Calculations on Rh(Al) in sapphire (alumina) (charge +1, spin 1/2, about C1 symmetry, nucleus: Rh with 6 O at 1.94 to 1.98 Å, part of the defect and with the most spin) with PBEsol on HSE06 geometries (remark: transition-metal guests' couplings missed their lab check; the orbital term is left out, and may be large) yield a ¹⁰³Rh isotropic hyperfine coupling constant A_iso of 24.6 MHz and an anisotropic ¹⁰³Rh hyperfine constant b (A∥ = a + 2b) of -21.0 MHz.